DFT results

According to HSE06, the (001) surface of BiAuOTe (P4/nmm) (ending in half a plane of Au over Te, from the bulk band edges) has an electron affinity (EA) of 4.75 eV.
According to r²SCAN+rVV10, the (20-1) surface of Cu2CdGeTeSe3 (Cm) (ending in Se over 2 Cu, from the bulk band edges) has an electron affinity (EA) of 5.32 eV.
At the HSE06 level, a (100)-oriented germanium ditelluride surface (I$\bar{4}$2d) (top layer half a layer of Ge, then 2 Te, from the bulk band edges) shows an electron affinity (EA) of 4.29 eV.
At the HSE06 level, the (011) surface of calcium magnesium boride CaMgB$_{14}$ (Imma) (top layer CaB$_{2}$, then 2 B, from the bulk band edges) shows an electron affinity (EA) of 3.42 eV.
According to HSE06, the (102) surface of C12H6Li2O4 (P21/c) (ending in 2 H over O, from the bulk band edges) has an electron affinity (EA) of 2.96 eV.
According to r²SCAN+rVV10, a (11$\bar{1}$)-oriented Ba$_{3}$Si$_{2}$As$_{4}$ surface (C2/c) (top layer Ba, then As, from the bulk band edges) has an electron affinity (EA) of 1.47 eV.
According to HSE06, a (001)-oriented LaCa$_{2}$SbO$_{6}$ surface (P2$_{1}$/c) (top layer O, then O and LaSb, from the bulk band edges) has an electron affinity (EA) of 0.84 eV.
At the r2SCAN level, the (101) surface of strontium gallium phosphide Sr$_{3}$Ga$_{2}$P$_{4}$ (C2/c) (top layer Ga, then P, from the bulk band edges) shows an electron affinity (EA) of 2.24 eV.
According to r2SCAN, AlMnNd3S7 (11-20) (P6_3) (Nd termination above NdS2, from the bulk band edges) (remark: 4f levels left out) has an electron affinity (EA) of 2.07 eV.
According to r²SCAN+rVV10, the (010) surface of MgZn2Te3 (Cc) (ending in ZnTe over ZnTe, from the bulk band edges) has an electron affinity (EA) of 3.51 eV.
According to HSE06, a (010)-oriented indium(III) selenide surface (Cc) (top layer In, then Se, from the bulk band edges) has an electron affinity (EA) of 5.22 eV. As measured, In2Se3 (α) has an electron affinity of 3.6 eV (nanostructure, 57 nm thick nanosheet).
At the r2SCAN level, a (101)-oriented AgBaSF surface (P4/nmm) (top layer Ba, then AgF, from the bulk band edges) shows an electron affinity (EA) of 1.18 eV.
At the HSE06 level, the (101) face of Bi2AlSe2BrCl4 (P-1) (top layer half a layer of Br, then Cl, from the bulk band edges) shows an electron affinity (EA) of 5.23 eV.
According to HSE06, a (001)-oriented ZnCu$_{2}$SiTe$_{2}$Se$_{2}$ surface (C2) (top layer half a layer of Zn, then Te, from the bulk band edges) has an electron affinity (EA) of 4.08 eV.
According to r2SCAN, the (10$\bar{1}$1) surface of zirconium ruthenium antimonide Zr$_{2}$Ru$_{3}$Sb$_{2}$ (R3m) (top layer half a layer of Sb, then Ru, Zr, Ru, Sb and Ru, from the bulk band edges) has an electron affinity (EA) of 3.19 eV.
According to r2SCAN, a (01$\bar{1}$)-oriented triclinic magnesium pyroborate surface (top layer O, then Mg, from the bulk band edges) has an electron affinity (EA) of 0.99 eV.
According to HSE06, a (110)-oriented bismuth(III) carbonate surface (I2$_{1}$3) (top layer half a layer of CO, then O, from the bulk band edges) has an electron affinity (EA) of 2.53 eV.
At the r2SCAN level, the (10$\bar{1}$4) surface of scandium chromium nitride ScCrN$_{2}$ (R$\bar{3}$m) (top layer ScCrN$_{2}$, then ScCrN$_{2}$, from the bulk band edges) shows an electron affinity (EA) of 2.31 eV.
According to HSE06, a (100)-oriented MgLiAsO$_{4}$ surface (Pnma) (top layer Mg, then 2 O, from the bulk band edges) has an electron affinity (EA) of 1.44 eV.
At the r2SCAN level, the (101) surface of holmium copper sulfide HoCuS$_{2}$ (Pnma) (top layer S, then Cu, from the bulk band edges) (remark: 4f levels left out) shows an electron affinity (EA) of 3.64 eV.
At the HSE06 level, the (001) surface of Cu2InGaSe4 (I-42m) (ending in half a plane of Cu over 2 Se, from the bulk band edges) shows an electron affinity (EA) of 4.40 eV.
At the r2SCAN level, the (001) surface of strontium gallium niobium oxide Sr$_{2}$GaNbO$_{6}$ (I4/m) (top layer GaNbO$_{4}$, then Sr$_{2}$O$_{2}$, from the bulk band edges) shows an electron affinity (EA) of 2.56 eV.
According to r2SCAN, the (010) surface of LiAlCl4 (P21/c) (ending in 2 Cl (out of AlCl3) over AlCl (out of AlCl3) and Cl, from the bulk band edges) has an electron affinity (EA) of 2.08 eV.
At the HSE06 level, a (001)-oriented TeSe$_{2}$ surface (C2/m) (top layer half a layer of Te, then Se, from the bulk band edges) shows an electron affinity (EA) of 3.67 eV.